brookite titanium dioxide, (010) slab, 4.6 Å thick layer | LDA | surface formation energy 1.09 J/m² [measured: TiO2 (brookite, Pbca): mean surface energy 1 J/m² (calorimetry)]
CoPdGe2 (space group Pmn21, orthorhombic), (100) slab, 8.5 Å thick layer | PBEsol | density of states within about 0.2 eV of the Fermi energy 0.616 states/eV per atom